First-principles data

Compound & Space group & System & Method & Remark & Result \\
\hline
3C-SiC & F$\bar{4}$3m & $\mathrm{Mn_{i}}$ defect, 1E20 defects/cc, defect charge +1, free-carrier scattering off & PBEsol (partly with r2SCAN force constants) + T-matrix and Boltzmann transport & the same calculation in r2SCAN missed its lab check on dopants that give free carriers; the defect's scattering is probably a little low; may not be converged in the phonon mesh & κ$_{lat}$ at 300 K with boundary scattering (L = 20 nm) 28.8 W m-1 K-1; κ$_{lat}$ at 300 K with boundary scattering (L = 100 nm) 64.9 W m-1 K-1; κ$_{lat}$ at 300 K with boundary scattering (L = 1000 nm) 123 W m-1 K-1 \\
cubic In$_{2}$O$_{3}$ & - & $\mathrm{Se_{O}}$ defect, relaxed off-site Se, interstitial–vacancy-like configuration, defect charge +4, excluding scattering by free electrons and holes & PBEsol (partly with r2SCAN force constants) + T-matrix and Boltzmann transport & the same calculation in r2SCAN missed its lab check on dopants that give free carriers; the defect's scattering is probably a little low & κ$_{L}$ at 300 K with 1 × 10¹⁷ defects/cm³ 12.8 W m-1 K-1; lattice thermal conductivity (LTC) with 1 × 10^18 defects/cm^3 at T = 300 K 12.6 W m-1 K-1; phonon thermal conductivity at 300 K and a defect density of 1 × 10¹⁹ cm⁻³ 11.2 W m-1 K-1; lattice thermal conductivity at 300 K for a defect concentration of 1 × 10²⁰ cm⁻³ 7.07 W m-1 K-1 \\